Computed values

| compound | space group | case | functional | remark | density of states within about 0.4 eV of the Fermi level [states/eV per atom] |
|---|---|---|---|---|---|
| NbSe<sub>2</sub> | No. 194 | Br<sub>Se</sub> (site 2 of 2), substituted fraction x = 1/32 | DFT-r2SCAN | doubtful: the cells may differ in a second way, such as a distortion that only some of them made, so their differences needn't come from the stated change | 0.534 |